First-principles data

According to GGA-PBEsol, P substituting for O (next to 2 Ni) in Y2Ni2O7 (space group Fd-3m) (1 in 28) has a substitution energy of 1.4 eV.
According to GGA-PBEsol, Pb replacing Ga (Pb_Ga) (site 2 of 2) in monoclinic Ga2S3 (1 of 12 replaced) has a substitution energy of 2.1 eV.
According to SOGGA, Fe replacing Ge (Fe_Ge) in Ba2GeSe4 (space group P21/m, No. 11) (1 of 4 replaced) (remark: doubtful: it includes the strain energy of another functional's geometry) has a substitution energy of 1.0 eV.
According to DFT-LDA, Se substituting for Te (next to 1 Cd and 3 Mg) in Mg3Cd3S4Te2 (space group P3m1) (1 in 8) (remark: doubtful: it includes the strain energy of another functional's geometry) has a substitution energy of -0.9 eV.
According to PET-OMat-S (machine-learned potential), As replacing Pt (As_Pt) in L12 FePt3 (1 of 24 replaced) (remark: not the ground state) has a substitution energy of 0.6 eV.
According to GGA-PBEsol, H substituting for O (6-fold site) in Ca6SnO8 (space group Fm-3m) (1 in 16) has a substitution energy of 6.3 eV.
At the r2SCAN meta-GGA level, B replacing N (B_N) (next to 2 Nb and 4 Ti) in C2N3Nb2Ti3 (space group I4/mmm, No. 139) (1 of 15 replaced) shows a substitution energy of 1.7 eV.
According to r2SCAN+SOC, Pt replacing Si (Pt_Si) in Cu2MgSe4Si (space group Pmn21, No. 31) (1 of 4 replaced) (remark: doubtful: it includes the strain energy of another functional's geometry) has a substitution energy of 2.2 eV.